{"formula": "GaO6OsSr2", "sg": "Fm-3m, cubic", "xc": "PBEsol", "remark": "not the ground state", "calculated E_gap [eV]": 0.00}